When interstitial H (charge 0; as H on metal; nearest metals Zn at 1.8 Å, Zn at 2.3 Å, In at 3.2 Å, Ga at 3.2 Å and In at 3.3 Å) in am-InGaZnO$_{4}$ is calculated with r²SCAN (remark: not checked against measurements; a learned potential made the glass; the structure isn't a minimum in HSE06; this form is never the stable one in HSE06), the rms width of the whole ESR spectrum from In, Ga and H hyperfine coupling is 18.7 mT, the standard deviation of the complete electron paramagnetic resonance line shape from hyperfine coupling to all indium, gallium and hydrogen nuclei but the single largest contributor is 3.3 mT and the unpaired-spin participation ratio relative to the cell size (about 170 atoms) is 0.031.
We ran HSE06 on r2SCAN geometries on an O vacancy (charge +1; the missing O was bonded to 1 In, 1 Ga and 1 Zn; nearest metals Ga at 1.7 Å, Zn at 2.0 Å, In at 2.5 Å, Ga at 3.1 Å and In at 3.4 Å) in a-In–Ga–Zn–O with cation ratio In:Ga:Zn = 1:3:2 (remark: not checked against measurements; a learned potential made the glass; this form is never the stable one in HSE06) and found that its rms width of the whole ESR spectrum from In, Ga and H hyperfine coupling is 61.8 mT, its standard deviation of the complete electron paramagnetic resonance line shape from hyperfine coupling to all indium, gallium and hydrogen nuclei but the single largest contributor is 5.0 mT and its unpaired-spin participation ratio relative to the cell size (about 170 atoms) is 0.038.